Calculated properties

We ran vdW-DF on the Mg-Hf-Ir compound Mg3HfIr8 (P3m1) and found that its theoretical band gap is 0.00 eV.

When the aluminum tin telluride Al2SnTe (I-42d) is calculated with DFT (PBEsol), the harmonic average of the effective mass of holes over crystal directions is 0.178 m0, the Voigt–Reuss–Hill shear modulus is 23.14 GPa, the E_Hill is 59.33 GPa, the elastic tensor component C11 is 65.77 GPa and the elastic tensor component C12 is 36.38 GPa.